Computed values

Compound, Symmetry, System, Functional, Remark, Principal ¹⁷O hyperfine value (smallest in size) [MHz], Principal ¹⁷O hyperfine value (middle in size) [MHz], Principal ¹⁷O hyperfine value (largest in size) [MHz], Core-polarization part of the isotropic ¹⁷O hyperfine coupling [MHz]
antiferrodistortive strontium titanate, -, "H–Al complex (H(i)–Al(Ti)), charge +1, spin 1/2, about C1 symmetry, nucleus: O with 2 Ti at 1.93 to 2.00 Å and 2 Sr at 2.65 to 2.66 Å, 2.8 Å from the atom with the most spin", HSE06, some of the distortion may be the host's own, -1.04, -1.08, -19.0, 5.14
hafnium oxide, No. 29, "Ta–Mg complex (Ta(Hf)–Mg(Hf)), charge 0, spin 1/2, about C1 symmetry, nucleus: O with 3 Hf at 2.01 to 2.22 Å, 2.58 Å from the atom with the most spin", HSE06, this charge is never the stable one; the electron may be partly the host's own, -0.94, -1.17, -36.9, 9.96
β-gallium oxide, -, "Sn–Fe complex (Sn(Ga)–Fe(Ga)), charge +1, spin 5/2, on the Ga site with 6 O at a mean 2.00 Å and the Ga site with 6 O at a mean 2.00 Å, about C1 symmetry, nucleus: O with 2 Ga at 1.89 to 2.13 Å, 1 Sn at 2.09 Å and 1 Fe at 2.10 Å, 2.1 Å from the atom with the most spin", HSE06, -, -6.37, -6.46, -14.3, 1.81
baddeleyite (zirconia), -, "Si–Nb complex (Si(Zr)–Nb(Zr)), charge 0, spin 1/2, about C1 symmetry, nucleus: O with 1 Si at 1.68 Å, 2 Zr at 2.36 to 2.82 Å and 1 Nb at 2.51 Å, 2.51 Å from the atom with the most spin", HSE06, -, -0.73, -1.90, -5.77, 0.20
alpha-Al2O3, R-3c, "Zr on Al's site next to interstitial H, charge -1, spin 1/2, about C1 symmetry, nucleus: O with 3 Al at 1.81 to 1.90 Å and 1 Zr at 2.11 Å, 2.11 Å from the atom with the most spin", HSE06, -, 6.75, -8.35, 8.40, 2.68
wurtzite zinc oxide, No. 186, "Na–N complex (Na(Zn)–N(O)), charge -1, spin 1/2, about C3v symmetry, nucleus: O with 4 Zn at 1.96 to 1.99 Å, 3.29 Å from the atom with the most spin, mean of 6 alike", HSE06, -, 1.42, 1.94, 2.07, -0.09
rutile tin dioxide, -, "F–Al complex (F(O)–Al(Sn)), charge +1, spin 1/2, about Cs symmetry, nucleus: O with 1 Al at 1.93 Å and 2 Sn at 2.09 to 2.11 Å, 2.66 Å from the atom with the most spin, mean of 2 alike", HSE06, -, 0.39, 0.56, -25.4, 7.14
anatase titanium dioxide, -, "Cr-for-Ti substitution, charge +2, spin 1, about Cs symmetry, nucleus: O with 1 Cr at 1.62 Å and 2 Ti at 2.18 to 2.30 Å, 1.62 Å from the atom with the most spin", HSE06, "a lower, rearranged state exists; the ground state is unsure", 0.02, 5.37, 17.2, -11.6